Simulation summary

- amorphous multicomponent oxide with In, Ga and Zn cations in a mole ratio of 1:1:4, Zn atom (bonded to 3 O; to 4 O without the defect; 3.74 Å from the defect) at interstitial H (charge -1; as a hydroxyl; nearest metals Ga at 2.5 Å, In at 2.5 Å, In at 2.6 Å, In at 2.7 Å and Zn at 2.8 Å): HSE06 on r2SCAN geometries (remark: such values missed their lab check; a learned potential made the glass; it may ionize in a larger cell; metals trap two of the electrons, and in HSE06 such forms are almost never as stable as charge +1; includes a lasting rearrangement of the glass) ⁶⁷Zn NQCC (C_Q) 53.8 MHz
- amorphous In-Ga-Zn oxide (In:Ga:Zn = 2:1:3), Zn atom (bonded to 4 O; 3.52 Å from the defect) at interstitial H (charge -1; as H on metal; nearest metals Ga at 1.6 Å, Ga at 2.0 Å, Zn at 2.6 Å, Zn at 3.1 Å and In at 3.3 Å): HSE06 on r2SCAN geometries (remark: such values missed their lab check; a learned potential made the glass; usually not the lowest form at this charge) ⁶⁷Zn NQCC (C_Q) -23.9 MHz
- amorphous multicomponent oxide with In, Ga and Zn cations in a mole ratio of 1:3:2, Zn atom (bonded to 4 O at 1.90 to 2.07 Å), quenched structure 4, no defects: LAK on r2SCAN geometries (remark: such values missed their lab check; a learned potential made the glass) ⁶⁷Zn NQCC (C_Q) 19.1 MHz
- amorphous form of InGaZnO4, Zn atom (bonded to 4 O; to 3 O without the defect; 3.12 Å from the defect) at interstitial H (charge -1; as a hydroxyl; nearest metals Ga at 2.4 Å, In at 2.5 Å, In at 2.7 Å, In at 2.9 Å and In at 3.1 Å): LAK on r2SCAN geometries (remark: such values missed their lab check; a learned potential made the glass; metals trap two of the electrons, and in HSE06 such forms are almost never as stable as charge +1; includes a lasting rearrangement of the glass) ⁶⁷Zn NQCC (C_Q) 19.4 MHz
- amorphous multicomponent oxide with In, Ga and Zn cations in a mole ratio of 4:2:3, Zn atom (with a share of the trapped electrons; neighbours O at 1.94, 2.11 and 2.11 Å; nearest metal Ga at 2.46 Å; 4.82 Å from the defect) at interstitial H (charge -1; as a hydroxyl; nearest metals In at 2.3 Å, In at 2.5 Å, Zn at 2.5 Å, In at 2.6 Å and In at 2.8 Å): LAK on r2SCAN geometries (remark: such values missed their lab check; a learned potential made the glass; metals trap two of the electrons, and in HSE06 such forms are almost never as stable as charge +1; the sign means little, as η is near 1) ⁶⁷Zn NQCC (C_Q) -23.0 MHz, EFG tensor asymmetry 0.90
- amorphous In-Ga-Zn oxide (In:Ga:Zn = 5:1:3), Zn atom (bonded to 5 O; 2.63 Å from the defect) at interstitial H (charge -1; as a hydroxyl; nearest metals Ga at 2.4 Å, Ga at 2.6 Å, Zn at 2.6 Å, In at 2.7 Å and In at 2.8 Å): HSE06 on r2SCAN geometries (remark: such values missed their lab check; a learned potential made the glass; it may ionize in a larger cell; metals trap two of the electrons, and in HSE06 such forms are almost never as stable as charge +1; includes a lasting rearrangement of the glass) ⁶⁷Zn NQCC (C_Q) -12.0 MHz
- amorphous multicomponent oxide with In, Ga and Zn cations in a mole ratio of 5:1:6, Zn atom (bonded to 5 O at 1.94 to 2.33 Å), quenched structure 1, no defects: DFT-r2SCAN (remark: such values missed their lab check; a learned potential made the glass) ⁶⁷Zn NQCC (C_Q) -20.4 MHz, EFG tensor asymmetry 0.35
- amorphous In-Ga-Zn oxide (In:Ga:Zn = 1:1:2), Zn atom (bonded to 3 O; to 4 O without the defect; 2.19 Å from the defect) at an O vacancy (charge 0; the missing O was bonded to 1 In and 2 Zn; nearest metals In at 1.8 Å, Zn at 1.8 Å, Zn at 2.2 Å, Zn at 2.8 Å and In at 3.4 Å): LAK on r2SCAN geometries (remark: such values missed their lab check; a learned potential made the glass) ⁶⁷Zn NQCC (C_Q) 21.6 MHz
- amorphous multicomponent oxide with In, Ga and Zn cations in a mole ratio of 2:3:1, Zn atom (bonded to 4 O; 3.44 Å from the defect) at an O vacancy (charge +2; the missing O was bonded to 1 In and 2 Ga; nearest metals In at 2.2 Å, Ga at 2.2 Å, Ga at 2.3 Å, In at 3.4 Å and Zn at 3.4 Å): HSE06 on r2SCAN geometries (remark: such values missed their lab check; a learned potential made the glass) ⁶⁷Zn NQCC (C_Q) 14.2 MHz
- indium zinc oxide (amorphous, 1 In per 3 Zn), Zn atom (bonded to 4 O at 1.90 to 2.12 Å), quenched structure 4, no defects: HSE06 on r2SCAN geometries (remark: such values missed their lab check; a learned potential made the glass) ⁶⁷Zn NQCC (C_Q) 24.7 MHz
- gallium zinc oxide (amorphous, 2 Ga per 1 Zn), Zn atom (bonded to 4 O; 3.23 Å from the defect) at an O vacancy holding one H (charge -1; as H on metal; the missing O was bonded to 2 Ga and 1 Zn; nearest metals Ga at 1.4 Å, Zn at 1.5 Å, Ga at 2.1 Å, Zn at 3.1 Å and Ga at 3.3 Å): HSE06 on r2SCAN geometries (remark: such values missed their lab check; a learned potential made the glass; metals trap two of the electrons, and in HSE06 such forms are almost never as stable as charge +1) ⁶⁷Zn NQCC (C_Q) 25.2 MHz
- amorphous multicomponent oxide with In, Ga and Zn cations in a mole ratio of 2:2:1, Zn atom (bonded to 4 O; 2.84 Å from the defect) at interstitial H (charge +1; as a hydroxyl; nearest metals Ga at 2.5 Å, In at 2.7 Å, Ga at 2.8 Å, Zn at 2.8 Å and In at 2.9 Å): LAK on r2SCAN geometries (remark: such values missed their lab check; a learned potential made the glass) ⁶⁷Zn NQCC (C_Q) 13.8 MHz
- indium zinc oxide (amorphous, 1 In per 2 Zn), Zn atom (bonded to 4 O; 3.54 Å from the defect) at interstitial H (charge -1; as H on metal; nearest metals Zn at 1.6 Å, Zn at 1.8 Å, Zn at 2.3 Å, Zn at 3.1 Å and In at 3.3 Å): DFT-r2SCAN (remark: such values missed their lab check; a learned potential made the glass; usually not the lowest form at this charge; includes a lasting rearrangement of the glass) ⁶⁷Zn NQCC (C_Q) 24.3 MHz, EFG tensor asymmetry 0.60
- amorphous multicomponent oxide with In, Ga and Zn cations in a mole ratio of 4:1:1, Zn atom (bonded to 4 O at 1.91 to 2.15 Å), quenched structure 2, no defects: r2SCAN with semicore states (remark: such values missed their lab check; a learned potential made the glass) ⁶⁷Zn NQCC (C_Q) 36.7 MHz
- amorphous Ga-Zn oxide (Ga:Zn = 1:5), Zn atom (bonded to 4 O; 3.63 Å from the defect) at an O vacancy (charge +2; the missing O was bonded to 1 Ga and 2 Zn; nearest metals Zn at 2.0 Å, Ga at 2.0 Å, Zn at 2.5 Å, Zn at 3.2 Å and Ga at 3.2 Å): DFT-r2SCAN (remark: such values missed their lab check; a learned potential made the glass) ⁶⁷Zn NQCC (C_Q) -19.8 MHz, EFG tensor asymmetry 0.76
- amorphous In-Ga-Zn oxide (In:Ga:Zn = 3:1:2), Zn atom (bonded to 5 O; to 3 O without the defect; 3.44 Å from the defect) at interstitial H (charge -1; as a hydroxyl; nearest metals Ga at 2.5 Å, In at 2.8 Å, Zn at 2.8 Å, Zn at 3.2 Å and Ga at 3.3 Å): LAK on r2SCAN geometries (remark: such values missed their lab check; a learned potential made the glass; it may ionize in a larger cell; metals trap two of the electrons, and in HSE06 such forms are almost never as stable as charge +1) ⁶⁷Zn NQCC (C_Q) 28.9 MHz
- amorphous multicomponent oxide with In, Ga and Zn cations in a mole ratio of 2:1:2, Zn atom (bonded to 4 O; 3.72 Å from the defect) at interstitial H (charge -1; as H on metal; nearest metals Zn at 1.6 Å, Ga at 1.8 Å, In at 3.0 Å, Zn at 3.5 Å and In at 3.5 Å): DFT-r2SCAN (remark: such values missed their lab check; a learned potential made the glass; usually not the lowest form at this charge; includes a lasting rearrangement of the glass) ⁶⁷Zn NQCC (C_Q) 13.1 MHz, EFG tensor asymmetry 0.36
- amorphous multicomponent oxide with In, Ga and Zn cations in a mole ratio of 1:3:6, Zn atom (bonded to 4 O at 1.89 to 2.21 Å), quenched structure 3, no defects: r2SCAN with semicore states (remark: such values missed their lab check; a learned potential made the glass) ⁶⁷Zn NQCC (C_Q) 34.5 MHz
- amorphous In-Zn oxide (In:Zn = 1:5), Zn atom (bonded to 4 O at 1.92 to 2.08 Å), defect-free, quenched sample 2: DFT-r2SCAN (remark: such values missed their lab check; a learned potential made the glass) ⁶⁷Zn NQCC (C_Q) 22.1 MHz, EFG tensor asymmetry 0.46
- gallium zinc oxide (amorphous, 1 Ga per 2 Zn), Zn atom (bonded to 4 O; 3.93 Å from the defect) at interstitial H (charge +1; as a hydroxyl; nearest metals Ga at 2.4 Å, Zn at 2.4 Å, Zn at 2.4 Å, Zn at 2.7 Å and Zn at 2.9 Å): HSE06 on r2SCAN geometries (remark: such values missed their lab check; a learned potential made the glass; includes a lasting rearrangement of the glass) ⁶⁷Zn NQCC (C_Q) -27.5 MHz
- amorphous multicomponent oxide with In, Ga and Zn cations in a mole ratio of 3:1:1, Zn atom (bonded to 5 O; 3.14 Å from the defect) at an O vacancy holding one H (charge +1; as H on metal; the missing O was bonded to 2 In and 2 Zn; nearest metals Zn at 2.0 Å, In at 2.1 Å, In at 2.4 Å, Zn at 2.6 Å and Zn at 3.1 Å): DFT-r2SCAN (remark: such values missed their lab check; a learned potential made the glass) ⁶⁷Zn NQCC (C_Q) -28.3 MHz, EFG tensor asymmetry 0.28